encounter complex of PtCl2(CO)2 and (CH3)2NNH2 in the gas-phase protolysis yielding Pt(CH3N(CH3)NH)Cl(CO)2 and HCl, singlet state | ωB97X-D3(BJ) | H-Cl distance (bond that the reaction forms) 2.59 Å | H-Cl Mayer bond order (bond that the reaction forms) 0.05
clean MgO(100), ordered monolayer of the carboxylic acid C9H18O2 (R-COOH → RCOO* + H*, R = octyl, H* on a surface anion), 3.79 molecules/nm², 1 per cell | optB88-vdW on rev-vdW-DF2 geometries (remark: not checked against measurements) | reaction energy per molecule (from the uncoated surface and the gas, negative if favourable) -2.36 eV
gaseous Mn(NH2)(CO)3, name: amidotricarbonylmanganese | CCSD(T)//ωB97X-D3(BJ) (remark: not checked against measurements) | vertical ionization energy 8.46 eV
perovskite SrZrO3 with 1 Ta for Zr and 1 N for O in 8 formula units, lowest arrangement found, stress-free, space group P1 | HSE06 on r²SCAN+rVV10 geometries (remark: not checked against measurements) | calculated band gap 4.32 eV
Al2 Pt1 in #225, vacancy-mediated migration of lanthanum, substituting for Al, as a complex with a vacant Al site | PBEsol on r²SCAN geometries (remark: not checked against measurements; may not be converged with the cell's size; the host rearranges differently round the pair and the lone vacancy) | solute-vacancy binding energy (positive if they attract) 1.63 eV
reaction AlH3Cl* → AlH2Cl* + H* on Al-terminated D023-ZrAl3(110) | RPBE//rev-vdW-DF2 (remark: this method puts whole depositions too far uphill) | reaction energy (each species adsorbed separately) -0.39 eV
baddeleyite-type HfO2, tin-hydrogen pair (Sn_Hf–H_i), M_tot = 0 μ_B at q = -1, M_tot = 1 μ_B at q = -2, metastable state at q = -1 | DD-r²SCAN (remark: one charge is never the lowest (negative U); the pair isn't bound at some charges; such values missed their lab check) | relaxation energy (charge -1, from the geometry of charge -2) 1.51 eV | Huang Rhys factor (charge -1, from the geometry of charge -2) 31 | effective phonon energy (charge -1, along the -1/-2 configuration coordinate) 44 meV | effective phonon energy (charge -2, along the -1/-2 configuration coordinate) 34 meV
sinoite (Si2N2O), copper-on-silicon substitution (Cu_Si), total magnetic moment 3 μB for q = 0 and 2 μB for q = -1 | DD-r²SCAN (remark: such values missed their lab check) | vertical emission energy if radiative (electron capture at charge 0) 4.90 eV | vertical photoionization energy (electron release from charge -1) 6.97 eV | vertical emission energy if radiative (hole capture at charge -1) 1.08 eV | vertical photoionization energy (hole release from charge 0) 3.15 eV
Al replacing Hf near the interface of an amorphous HfO2 layer on amorphous SiO2, 0.2 Å into the amorphous HfO2 from interface 2, at a site bonded to 7 O, Fermi level at the VBM of amorphous HfO2, against fcc Al and hcp Hf | r2SCAN (remark: one site in one model; not converged with the cell's size; not checked against measurements) | formation energy (charge -1) 4.33 eV
diamond (C), magnesium-nitrogen pair (Mg_C–N_C), charge 0, spin 1/2, about Cs symmetry, nucleus: C with 4 C at 1.48 to 1.55 Å, 1.48 Å from the atom with the most spin | HSE06 | principal ¹³C hyperfine value (smallest in size) -14.9 MHz | principal ¹³C hyperfine value (middle in size) -19.0 MHz | principal ¹³C hyperfine value (largest in size) -20.8 MHz | core-polarization part of the isotropic ¹³C hyperfine coupling 0.91 MHz
amorphous In-Ga-Zn oxide (In:Ga:Zn = 10:1:1), O atom (neighbours In at 2.13 Å (which has 6 O), In at 2.16 Å (6 O), In at 2.28 Å (6 O), In at 2.30 Å (6 O)), defect-free, quenched sample 6, 1 eV broadening, energy scale calibrated to ZnO's measured peak | r²SCAN with a full core hole (remark: such values missed their lab check; a learned potential made the glass) | onset of the O K-edge absorption (where the cross-section reaches 0.25 Mb) 531.44 eV | centroid of the O K-edge absorption (over 528 to 548 eV) 538.09 eV | peak energy of the O K-edge absorption (1st of 3 peaks) 533.2 eV | peak energy of the O K-edge absorption (2nd of 3 peaks) 537.9 eV | peak energy of the O K-edge absorption (3rd of 3 peaks) 539.8 eV
reaction Ir(cod)(Cp)* → Ir(cyclo[CCHCHCHCH])(cod)* + H* on Ir(211) precovered with 5.5 H per nm², 1.82 nm² cell, cod: 1,5-cyclooctadiene | RPBE//rev-vdW-DF2 (remark: the barrier may be far too high, as the path may not begin at the reactant's lowest pose; the clean surface's value is doubtful) | energy of the transition state less that on the clean surface, both relative to the gas 1.07 eV